Li on Zn's site next to interstitial Li in wurtzite ZnO (P63mc) (charge 0, atom: Li with 4 O at 1.82 to 2.04 Å, 1 Li at 2.07 Å and 3 Zn at 2.45 to 2.54 Å, part of the defect) was studied in PBEsol ΔSCF on r²SCAN geometries (remark: such values missed their lab check, which had only other elements), where its ΔEB(Li 1s) relative to Li_Zn (q = -1) equals 1.07 eV.

Within r²SCAN+rVV10, the band of the bend of OH bonded to Hf and Si (the higher in wavenumber of 2 such; one mode per cell) at the reacting site before the step Hf-O-H* + SiMe3(NMe2) → Hf-O-SiMe3* + HNMe2 (earlier: HfCl4 binds at O-H and loses Cl as HCl, then H2O replaces the grafted group's Cl with OH, releasing HCl (three times)) on (101) surface of α-cristobalite SiO2 with 4.9 Q³ silanols/nm² (1.6 nm² cell) is found to have a relative contribution of the named vibration to the band of 79 %.

A Zn atom (bonded to 4 O at 1.90 to 2.06 Å) in amorphous In-Ga-Zn-O (In:Ga:Zn = 2:1:3) (defect-free, quenched sample 4) was studied in LAK on r²SCAN geometries (remark: such values missed their lab check; a learned potential made the glass), where its nuclear quadrupole coupling constant C_Q of ⁶⁷Zn equals 11.5 MHz.

An O atom (bonded to 2 Ga and 1 Zn; 3.09 Å from the defect) at an O vacancy (charge +2; the missing O was bonded to 1 In and 2 Ga; nearest metals Ga at 2.0 Å, In at 2.0 Å, Ga at 3.0 Å, Ga at 3.1 Å and Ga at 3.5 Å) in amorphous In-Ga-Zn-O (In:Ga:Zn = 2:3:1) was studied in HSE06 on r²SCAN geometries (remark: such values missed their lab check; a learned potential made the glass), where its nuclear quadrupole coupling constant C_Q of ¹⁷O equals 5.59 MHz.

The V_N–C complex in hexagonal N6Ta5 (P63/mcm) (C next to 5 Ta and 1 N) was studied in r²SCAN (remark: the real crystal is probably full of vacancies, unlike this ideal one), where its lowest of the three local vibrational mode energies of C (host atoms fixed) equals 65 meV, its C vibrational energy ħω (middle of three modes, frozen host lattice) equals 94 meV and its energy of the highest of the three local vibrational modes of C in a frozen host lattice equals 94 meV.

Within LAK on r²SCAN geometries, an In atom (bonded to 5 O at 2.00 to 2.21 Å) in amorphous oxide of In and Zn in the atomic ratio 5:1 (defect-free, quenched sample 6) (remark: such values missed their lab check, which had only other elements; a learned potential made the glass) is found to have a ¹¹⁵In NMR quadrupolar coupling parameter C_Q of 323 MHz.

Within r²SCAN+rVV10, rhombohedral Sb2Te3 (R-3m) (tetradymite structure, in tension along [10-10], other stresses relaxed) (remark: past the first instability in r2SCAN+rVV10) is found to have an elastic strain energy per atom under a tensile strain of 20% of 141.3 meV atom⁻¹, an elastic strain energy per atom under a tensile strain of 22.5% of 167.9 meV atom⁻¹, an elastic strain energy per atom under a tensile strain of 23.5% of 179.2 meV atom⁻¹, an elastic strain energy per atom under a tensile strain of 25% of 194.8 meV atom⁻¹ and an elastic strain energy per atom under a tensile strain of 27.5% of 220.5 meV atom⁻¹.

Within r²SCAN ΔSCF, a random atom in amorphous In-Ga-Zn-O (In:Ga:Zn = 1:4:1) (defect-free) (remark: not checked against measurements; a learned potential made the glass) is found to have a site-averaged Ga 2p CLS (16 sites, site BE minus mean Ga BE in the defect-free film) of -0.01 eV, a shift in Ga 2p core-electron binding energy (ΔCEBE) from the Ga average of the film without defects, minimum of 16 sites of -0.35 eV, a Ga 2p binding energy minus its mean over Ga atoms in the defect-free film, highest of 16 sites of 0.37 eV, an intersite spread in the chemical shift of the Ga 2p photoelectron binding energy (1σ, 16 sites) of 0.19 eV, a site-averaged In 3d CLS (16 sites, site BE minus mean In BE in the defect-free film) of -0.07 eV and a shift in In 3d core-electron binding energy (ΔCEBE) from the In average of the film without defects, minimum of 16 sites of -0.50 eV.

(0001)-oriented wurtzite ZnO between shorted (110)-oriented molybdenum electrodes (8 cation planes thick, bcc Mo strained to fit the film, single domain) was studied in r²SCAN+rVV10 (remark: not checked against measurements; an interface reacted; carriers spilled into the film in r2SCAN+rVV10, so barriers and fields reflect a pinned band edge, not the interface), where its Ez in the film (+z along the out-of-plane polarization) equals 0.6 MV/cm.

A surface In atom (bonded to 5 O; 0.9 Å below the adsorbate-free surface's top heavy atom) beside intact adsorbed MoF6 on bare bixbyite In2O3(111) (coverage 0.56 per nm²) was studied in r²SCAN ΔSCF on r²SCAN+rVV10 geometries (remark: its lab check passed, but had no case like this; partly dissociated, with a bond stretched by over 18%; at best metastable, as a reacted form is lower; a bond of the surface opens), where its XPS chemical shift of In 3d5/2 from the substrate component equals 0.06 eV, its In 3d5/2 CLS in the initial-state approximation, relative to the substrate peak equals -0.04 eV and its core-hole screening contribution to the In 3d5/2 BE shift relative to the substrate signal equals 0.10 eV.

scission of surface-bound I2 to 2 surface-bound I atoms on the Si/Ti termination of Ti5Si3(0001) was studied in rev-vdW-DF2 (remark: this method missed its lab check; the program warned about an electronic state; no saddle was found on the path; a reactant or product has no intact minimum), where its E_max of the proposed path vs. gas-phase reactant equals -2.56 eV.

Within harmonic transition-state theory on RPBE//rev-vdW-DF2, the reaction BH3* → BH2* + H* on Rh(111) precovered with 2.5 Me-amd per nm² (1.57 nm² cell, Me-amd: N,N'-dimethylacetamidinate) is found to have a log10(kf/s⁻¹) at 200 °C of 12.2, a log10(kf/s⁻¹) at 300 °C of 12.4, a log10(kf/s⁻¹) at 400 °C of 12.6 and a log10 of the reverse reaction rate per site in s⁻¹ at unit coverages and 300 °C of 10.0.